DFT results

amorphous SiO2 with 4.1 OH/nm², band of the Si-O stretch of O bonded to Ru and Si (one mode per cell) at the reacting site before the step O-H* + O-Ru(C5H5)* → (O)2Ru* + CpH (earlier: RuCp2 binds at O-H and loses Cp as CpH), A_cell = 1.5 nm²
functional: PBEsol
remark: not checked against measurements; one small patch, and a learned potential made the glass
integrated IR absorption intensity per cell, polarised along the surface normal: 110 km/mol

β-Si3N4(0001) with 6.0 OH and 6.0 NH per nm², band of the Si-O stretch of OH bonded to Si (one mode per cell) at the reacting site after the step O-H* + SiMe3(NMe2) → O-SiMe3* + HNMe2, 1.5 nm² cell
functional: PBEsol
remark: not checked against measurements; the product may have lower forms; rough, from few k-points
IR band intensity per simulation cell (sum over both field directions parallel to the surface): 210 km/mol